Calculated properties

crystal, method, μ_spin(La) [μ_B]
dhcp La, MS2, 0.00